Computed values

compound & space group & theory & remark & result \\
\hline
Ca2Pd3GaSi4 & P-4m2, No. 115 & r2SCAN meta-GGA & - & real part of the dielectric constant at a wavelength of 633 nm -5.7; imaginary dielectric function ε_2(633 nm) 11 \\
brandtite Ca2Mn(AsO4)2·2H2O & - & r2SCAN+U & - & m*_h,b 46 m_0 \\
NbCo4Zn & F-43m, No. 216 & r2SCAN meta-GGA & - & main component V_zz of the EFG tensor at Nb 0.00 ×10²¹ V/m²; main component V_zz of the EFG tensor at Co -4.91 ×10²¹ V/m²; η_Q(Co) 0.00; Co quadrupolar coupling constant C_Q (absolute value) 49.9 MHz; highest pure quadrupole resonance frequency of cobalt 10.7 MHz; main component V_zz of the EFG tensor at Zn 0.00 ×10²¹ V/m² \\
Sr2Pd5Ag12 & R-3m, No. 166 & r2SCAN meta-GGA & - & ε_2^inter(3 eV) 8.3; ε_2^inter(5 eV) 3.5 \\
C6H5IO & P2_1/c, No. 14 & r2SCAN+rVV10 & - & electron effective mass at 4° from the normal to the ab plane 0.55 m_0; effective electron mass at 4° to the a direction 2.0 m_0; electron effective mass along b 4.1 m_0 \\
ScCoNiSn & F-43m, No. 216 & r2SCAN meta-GGA & - & density of states at the Fermi level 0.23 per eV per atom \\
PbZn2F6 & P-31m, No. 162 & r2SCAN meta-GGA & - & per-atom electron population of the occupied Pb(6s) states 1.9; occupied Pb 6s band center relative to the valence band maximum -4.52 eV; per-atom electron population of the occupied Pb(6p) states 0.6; occupied Pb 6p band center relative to the valence band maximum -3.59 eV; per-atom electron population of the occupied Zn(3d) states 10; occupied Zn 3d band center relative to the valence band maximum -3.43 eV \\
YPd3Au2 & Cmmm, No. 65 & r2SCAN meta-GGA & - & unscreened free-electron (Drude) plasma energy 4.80 eV; smallest eigenvalue of the unscreened plasma frequency tensor 3.59 eV; total solar absorptance of an opaque surface 46 %; visible light transmittance of a 10 nm film 27 %; energy width ΔE of the hyperbolic window 0.00 eV; average interband dielectric loss factor ε″ over the 800–2500 nm band 21 \\
K3NpCl6 & R-3, No. 148 & r2SCAN+rVV10 & - & theoretical E_g^dir 1.90 eV; theoretical E_gap with SO coupling 1.86 eV \\
SrNi2Cu & R3m & r2SCAN meta-GGA & - & G 33.6 GPa; Young's modulus 87.7 GPa; transverse contraction ratio 0.31; volumetric mass density 6.04 g/cm^3; inverse volume compressibility 72.3 GPa; Ranganathan–Ostoja-Starzewski anisotropy index 3.8 \\
SrHfS3 & R-3 & r2SCAN+rVV10 & - & main component V_zz of the EFG tensor at Sr 1.75 ×10²¹ V/m²; η_Q(Sr) 0.00; Sr quadrupolar coupling constant C_Q (absolute value) 12.9 MHz; highest pure quadrupole resonance frequency of strontium 2.15 MHz; main component V_zz of the EFG tensor at Hf -7.55 ×10²¹ V/m²; η_Q(Hf) 0.00 \\
Sm(CN2)Cl & P2_1/m, No. 11 & HSE06 hybrid DFT & 4f levels left out & theoretical E_g^dir 4.90 eV \\